{"compound": "interstitial F in amorphous In-Zn oxide (In:Zn = 1:1)", "system": "at a site where it rests at charge -1 as a fluoride ion, with F bonded to In at 2.02 Å, Zn at 2.05 Å, Fermi level at the conduction band minimum, against ½F2", "method": "r2SCAN", "remark": "a learned potential made the glass; not checked against measurements; one site in one model", "formation energy (charge -1) [eV]": -2.31}
{"compound": "self-trapped holes (a peroxide at charge +2) in amorphous In-Zn oxide (In:Zn = 1:5)", "system": "on atoms within a few Å of an O site at the top of the valence band, originally bonded to Zn at 1.89 Å, Zn at 1.91 Å, Zn at 1.93 Å, Fermi level at the conduction band minimum, against the perfect film", "method": "HSE06", "remark": "a learned potential made the glass; not checked against measurements, and a related check on crystals missed; one site in one model", "formation energy (charge +2) [eV]": 3.27}
{"compound": "Ni(cyclo[CCHCHCHCH])(CH2CHCH2) adsorbed on Ni/Si-terminated NiSi(111)", "method": "rev-vdW-DF2", "remark": "this method missed its lab check", "formation energy (against Ni(s), CH4(g) and H2(g)) [eV]": 7.15}
{"compound": "cyclo[C(CHC)CHCHCHCH] adsorbed on Ru(0001) precovered with 2.0 CN per nm²", "system": "slab area 1.02 × 10⁻¹⁴ cm² per cell", "method": "r2SCAN+rVV10//rev-vdW-DF2", "remark": "the same calculation in rev-vdW-DF2 missed its lab check on clean surfaces", "formation energy (against CH4(g) and H2(g)) [eV]": 6.28, "change in adsorption energy from the clean surface (positive if weaker) [eV]": -0.01}
{"compound": "cyclo[CH(SiI2)CHCHCHCH](ads) on RhSi(011) (Si-terminated, MnP prototype, b < a < c)", "method": "rev-vdW-DF2", "remark": "this method missed its lab check", "formation energy (against HI(g), SiH4(g), CH4(g) and H2(g)) [eV]": 1.15}
{"compound": "CH2CHO adsorbate on Ir(111)", "method": "rev-vdW-DF2", "remark": "this method missed its lab check", "formation energy (against CH4(g), H2O(g) and H2(g)) [eV]": 1.90}
{"compound": "CH3CHC on the mixed aluminum/scandium-terminated Al3Sc (111) surface", "method": "optB88-vdW//rev-vdW-DF2", "remark": "the same calculation in rev-vdW-DF2 missed its lab check", "formation energy (against CH4(g) and H2(g)) [eV]": 2.57}
{"compound": "AlH(CH3)2Cl adsorbed on the (100) facet of RuAl with Al as the terminating layer", "method": "r2SCAN+rVV10//rev-vdW-DF2", "remark": "the same calculation in rev-vdW-DF2 missed its lab check", "formation energy (against Al(s), CH4(g), HCl(g) and H2(g)) [eV]": -2.28}
{"compound": "interstitial H near the interface of amorphous Al2O3 on β-Ga2O3(-201)", "system": "0.0 Å into the β-Ga2O3 from interface 2, bonded to 1 O at charge +1, bonded to 1 Ga at charge -1, Fermi level at the VBM of β-Ga2O3, against H2 molecules", "method": "HSE06", "remark": "one site in one model; its depth differs with its charge; not checked against measurements", "formation energy (charge -1) [eV]": 4.54}
{"compound": "CH3CHCH adsorbed on Si-terminated PtSi(011) (axes b < a < c)", "method": "RPBE//rev-vdW-DF2", "remark": "the same calculation in rev-vdW-DF2 missed its lab check", "formation energy (against CH4(g) and H2(g)) [eV]": 2.65}
{"compound": "RhCl2 adsorbed on Rh(211) precovered with 5.6 CO per nm²", "system": "1.07 nm² cell", "method": "optB88-vdW//rev-vdW-DF2", "remark": "the same calculation in rev-vdW-DF2 missed its lab check on clean surfaces", "formation energy (against Rh(s), HCl(g) and H2(g)) [eV]": -2.04, "change in adsorption energy from the clean surface (positive if weaker) [eV]": 0.44}
{"compound": "Ta(NH2)I2 adsorbed on the N-terminated (10-11) surface of ε-TaN", "method": "r2SCAN+rVV10//rev-vdW-DF2", "remark": "the same calculation in rev-vdW-DF2 missed its lab check; some starts fell apart, so it may be short-lived", "formation energy (against Ta(s), HI(g), NH3(g) and H2(g)) [eV]": -5.77}
{"compound": "V_O near the interfaces of a Hf0.5Zr0.5O2/SiO2 bilayer on Si(001)", "system": "0.1 Å into the amorphous SiO2 from interface 1, the upper (001) face of Si against SiO2, at a site bonded to 2 Si, Fermi level at the VBM of Si, against O2 molecules", "method": "HSE06", "remark": "one site in one model; not checked against measurements", "formation energy (charge 0) [eV]": 4.45}
{"compound": "interstitial oxygen in amorphous indium gallium zinc oxide (In:Ga:Zn = 10:1:1)", "system": "at a site where it rests at charge 0 as a peroxide ion, with O bonded to In at 2.24 Å, Ga at 2.26 Å, In at 2.27 Å, and O bonded to In at 2.14 Å, In at 2.29 Å, Fermi level at the conduction band minimum, against ½O2", "method": "HSE06 (relaxed in HSE06)", "remark": "a learned potential made the glass; not checked against measurements, and a related check on crystals missed; one site in one model", "formation energy (charge 0) [eV]": 0.97, "formation energy (charge -1) [eV]": 0.79, "formation energy (charge -2) [eV]": -0.05}
{"compound": "atomic Al adsorbed on Al/Ni-terminated NiAl(110) precovered with 6.4 O per nm²", "system": "0.94 nm² cell", "method": "r2SCAN+rVV10//rev-vdW-DF2", "remark": "the same calculation in rev-vdW-DF2 missed its lab check on clean surfaces; the search may have missed a lower arrangement of the layer", "formation energy (against Al(s)) [eV]": -0.37, "change in adsorption energy from the clean surface (positive if weaker) [eV]": -0.65}
{"compound": "oxygen vacancy near the SiO2/Si(110) interface", "system": "a-SiO2, 5.5 Å from interface 2, 2-Si-bonded site, E_F at Si VBM, chemical potential from the O2 molecule", "method": "HSE06", "remark": "one site in one model; not converged with the cell's size; not checked against measurements", "formation energy (charge +2) [eV]": 7.74}
{"compound": "CH3NH on the mixed nitrogen/titanium-terminated TiN (100) surface", "method": "rev-vdW-DF2", "remark": "this method missed its lab check", "formation energy (against CH4(g), NH3(g) and H2(g)) [eV]": 0.54}
{"compound": "SiSiSi adsorbate on Mo(321)", "method": "r2SCAN+rVV10//rev-vdW-DF2", "remark": "the same calculation in rev-vdW-DF2 missed its lab check; an adsorbate's atoms are at most weakly bonded to each other", "formation energy (against SiH4(g) and H2(g)) [eV]": -5.44}
{"compound": "W((CH3)3CN)2 adsorbed on Si-terminated tetragonal WSi2(112)", "method": "RPBE//rev-vdW-DF2", "remark": "the same calculation in rev-vdW-DF2 missed its lab check", "formation energy (against W(s), CH4(g), NH3(g) and H2(g)) [eV]": 7.16}
{"compound": "Mo(HN(CH3)2)(N(CH3)2)3N adsorbed on Mo/N-terminated β-Mo2N(001)", "method": "optB88-vdW//rev-vdW-DF2", "remark": "the same calculation in rev-vdW-DF2 missed its lab check; some starts fell apart, so it may be short-lived", "formation energy (against Mo(s), CH4(g), NH3(g) and H2(g)) [eV]": 3.99}
{"compound": "CH3CH(CH3)N adsorbate on Cu(111)", "method": "optB88-vdW//rev-vdW-DF2", "remark": "the same calculation in rev-vdW-DF2 missed its lab check", "formation energy (against CH4(g), NH3(g) and H2(g)) [eV]": 2.29}
{"compound": "single H2O inserted as an intact molecule or an OH pair into an a-InGaZnO4 model cooled at 3 K/ps", "system": "at a site beside a void where it rests at charge 0 as two hydroxyls, with O bonded to Ga at 1.90 Å, In at 2.29 Å, and O bonded to Ga at 1.99 Å, Ga at 2.05 Å, Zn at 2.21 Å, Fermi level at the conduction band minimum, against water vapour", "method": "HSE06", "remark": "a learned potential made the glass; not checked against measurements, and a related check on crystals missed; without dispersion; one site in one model", "formation energy (charge 0) [eV]": -0.85}
{"compound": "CH2 on Al-terminated θ-CuAl2(001) with 8.2 preadsorbed CH3 per nm²", "system": "slab area 1.46 × 10⁻¹⁴ cm² per cell", "method": "r2SCAN+rVV10//rev-vdW-DF2", "remark": "the same calculation in rev-vdW-DF2 missed its lab check on clean surfaces; the surface itself rearranges; the layer rearranges into a higher form than its reference, and a lower one may exist", "formation energy (against CH4(g) and H2(g)) [eV]": 1.57, "change in adsorption energy from the clean surface (positive if weaker) [eV]": 1.41}
{"compound": "IrF2 on the Si-terminated IrSi(011) surface (axes b < a < c)", "method": "rev-vdW-DF2", "remark": "this method missed its lab check; some starts fell apart, so it may be short-lived", "formation energy (against Ir(s), HF(g) and H2(g)) [eV]": 1.06}